First-principles data

We ran DFT-PBE on PbSrZr2O6 (space group P4mm) and found that its theoretical density is 6.436 g/cm^3, its mean distance to the closest neighbouring atom is 2.164 angstrom, its lattice parameter a is 4.158 angstrom, its lattice parameter c is 8.556 angstrom and its mean bond length between the Zr site and its 6 nearest neighbours is 2.111 angstrom.
When Co2ZrSi2 (space group I4/mmm) ((001)-plane biaxial strain: +2%, cell clamped out of plane) is calculated with SevenNet-l3i5 (machine-learned potential), the total energy per atom referenced to zero strain is 12.67 meV/atom and the average in-plane stress (σxx + σyy)/2 (tensile > 0) is 7.139 GPa.
When NiAl7 (space group P-6m2) (+2.25% biaxial strain in the (0001) plane) is calculated with EAM (force field), the atomic volume is 16.0 Å3/atom.
We ran DFT (LDA) on ordered Ta0.25Nb0.75N (space group Pmm2) and found that its calculated minimum direct band gap is 0.609 eV.